Computed values

Formula & Space group & System & Method & Remark & Result \\
\hline
GeIBr2 & C2/m & - & rev-vdW-DF2 & doubtful & mean electron effective mass 1.05 electron masses \\
Hf$_4$ZrS$_9$Se & P3m1 & - & TASK & - & mean electron effective mass 0.78 electron masses \\
BaAgN & C2/c & +1.2% uniaxial deformation along [010] & DFT (r2SCAN) & - & volume 22.9 Å³ per atom \\
Al$_3$B$_2$As$_4$Sb & Cm & - & PET-MAD-S 1.6 (machine-learned potential) & - & bulk modulus 80 GPa \\
Ru$_7$Ni$_3$ & C2/m & - & DFT (PBEsol) & - & lowest optical phonon at the zone centre (negative if imaginary) 106.5 cm⁻¹ \\
Sc$_2$CF$_2$ & R$\bar{3}$m & +2.25% [11$\bar{2}$0]/[0001] shear strain & GLLB-SC & doubtful & mean electron effective mass 0.76 electron masses \\
ScAgSe$_2$ & P$\bar{3}$m1 & - & HSE12 & - & calculated smallest direct gap 2.610 eV \\
NpCl$_3$ (neptunium(III) chloride) & P6$_3$/m & - & DFT (r2SCAN) & - & largest spin moment on one atom 3.777 μB \\